[r2SCAN] A-lanthanum oxide, point defect Fe_La, μ_tot(q = 0) = 5 μB, μ_tot(q = -1) = 4 μB (remark: the carrier changes its orbital on the way; one vibration describes it poorly; such barriers missed their lab check, and real ones can be far lower): Marcus barrier for conduction-band electron capture by the 0 charge state = 0.01 eV
[HISS] zinc oxide, Cu_Zn-v_Zn pair, μ_tot(q = +1) = 4 μB, μ_tot(q = 0) = 3 μB (remark: the spin is unsure; such barriers missed their lab check, and real ones can be far lower): Marcus barrier for conduction-band electron capture by the +1 charge state = 0.63 eV, height of the crossing point above the initial-state minimum in the configuration coordinate diagram, hole capture at q = 0 = 0.00 eV, Marcus barrier for valence-band hole capture by the 0 charge state = 0.00 eV
[r2SCAN] 4H-silicon carbide, N_C-O_C pair, h-site C next to h-site C, N↑ − N↓ equivalent to 1 μB with defect charge +2 and 0 μB with defect charge +1, not the ground-state form but a metastable one at charge +1 (remark: the pair isn't bound at some charges; such barriers missed their lab check, and real ones can be far lower): Marcus barrier for valence-band hole capture by the +1 charge state = 0.11 eV
[DD-r²SCAN] rutile TiO2 in P42/mnm, Fe on Ti's site, net spin 4 μB at charge +2 and 3 μB at charge +1 (remark: one charge is never the lowest (negative U); the spin is unsure; depends on the cell's size; from an extrapolated curve; such barriers missed their lab check, and real ones can be far lower): Marcus barrier for conduction-band electron capture by the +2 charge state = 1.22 eV
[DD-r²SCAN] m-hafnium oxide, Ba_Hf-v_O pair, O site with Hf coordination number 3 and average bond distance 2.08 Å, supercell moment 0 μB for charge +2, 1 μB for charge +1 (remark: one charge is never the lowest (negative U); one vibration describes it poorly; the carrier changes its orbital on the way; the host also self-traps holes; from an extrapolated curve; such barriers missed their lab check, and real ones can be far lower): Marcus barrier for valence-band hole capture by the +1 charge state = 0.35 eV
[HISS] magnesium oxide, point defect N_O, μ_tot(q = +3) = 0 μB, μ_tot(q = +2) = 1 μB (remark: it has rearranged away from the named sites; a lower electronic state was found; one charge is never the lowest (negative U); the carrier changes its orbital on the way; one vibration describes it poorly; such barriers missed their lab check, and real ones can be far lower): Marcus barrier for conduction-band electron capture by the +3 charge state = 0.64 eV, height of the crossing point above the initial-state minimum in the configuration coordinate diagram, hole capture at q = +2 = 0.77 eV, Marcus barrier for valence-band hole capture by the +2 charge state = 0.53 eV
[r2SCAN] β-Ga2O3 in C2/m, C on O's site next to interstitial H, on the O site with 3 Ga neighbours at a mean 1.91 Å, net spin 0 μB at charge +1 and 1 μB at charge 0, in a metastable form at charge +1 (remark: a lower electronic state was found; one charge is never the lowest (negative U); one vibration describes it poorly; from an extrapolated curve; such barriers missed their lab check, and real ones can be far lower): Marcus barrier for conduction-band electron capture by the +1 charge state = 0.16 eV
[HISS] cadmium telluride, point defect Ge_Cd, μ_tot(q = +1) = 1 μB, μ_tot(q = 0) = 0 μB (remark: such barriers missed their lab check, and real ones can be far lower): Marcus barrier for conduction-band electron capture by the +1 charge state = 0.34 eV, height of the crossing point above the initial-state minimum in the configuration coordinate diagram, hole capture at q = 0 = 0.34 eV, Marcus barrier for valence-band hole capture by the 0 charge state = 0.22 eV
[r2SCAN] HZO in Pc, no. 7, point defect Cr_Hf, μ_tot(q = 0) = 2 μB, μ_tot(q = -1) = 3 μB (remark: the host also self-traps holes; such barriers missed their lab check, and real ones can be far lower): Marcus barrier for valence-band hole capture by the -1 charge state = 0.01 eV
[HSE06] alpha-quartz silica, Zr_Si-Liᵢ pair, μ_tot(q = +1) = 0 μB, μ_tot(q = 0) = 1 μB (remark: such barriers missed their lab check, and real ones can be far lower): Marcus barrier for conduction-band electron capture by the +1 charge state = 0.03 eV
[r2SCAN] gallium nitride, Mg_Ga-v_N pair, μ_tot(q = +1) = 1 μB, μ_tot(q = 0) = 0 μB (remark: one charge is never the lowest (negative U); from an extrapolated curve; such barriers missed their lab check, and real ones can be far lower): Marcus barrier for conduction-band electron capture by the +1 charge state = 0.55 eV, Marcus barrier for valence-band hole capture by the 0 charge state = 0.09 eV
[HISS] boron nitride in F4̄3m, no. 216, point defect Bᵢ, μ_tot(q = +3) = 0 μB, μ_tot(q = +2) = 1 μB (remark: one charge is never the lowest (negative U); one vibration describes it poorly; other motions may carry the capture; from an extrapolated curve; such barriers missed their lab check, and real ones can be far lower): Marcus barrier for valence-band hole capture by the +2 charge state = 0.08 eV
[HSE06] indium phosphide, point defect Pt_In, μ_tot(q = 0) = 3 μB, μ_tot(q = -1) = 2 μB (remark: the spin is unsure; such barriers missed their lab check, and real ones can be far lower): Marcus barrier for conduction-band electron capture by the 0 charge state = 0.14 eV, Marcus barrier for valence-band hole capture by the -1 charge state = 0.47 eV
[r2SCAN] gallium arsenide, point defect Au_Ga, μ_tot(q = 0) = 2 μB, μ_tot(q = -1) = 1 μB (remark: the spin is unsure; such barriers missed their lab check, and real ones can be far lower): Marcus barrier for conduction-band electron capture by the 0 charge state = 0.88 eV, Marcus barrier for valence-band hole capture by the -1 charge state = 0.16 eV
[DD-r²SCAN] alpha-alumina in R3̄c, no. 167, point defect Re_Al, μ_tot(q = +1) = 3 μB, μ_tot(q = 0) = 2 μB (remark: such barriers missed their lab check, and real ones can be far lower): Marcus barrier for conduction-band electron capture by the +1 charge state = 2.26 eV
[r2SCAN] carbon in Fd3̄m, no. 227, point defect O_C, μ_tot(q = +1) = 1 μB, μ_tot(q = 0) = 0 μB (remark: the spin is unsure; may be a broken-symmetry spin state; other motions may carry the capture; such barriers missed their lab check, and real ones can be far lower): Marcus barrier for valence-band hole capture by the 0 charge state = 0.22 eV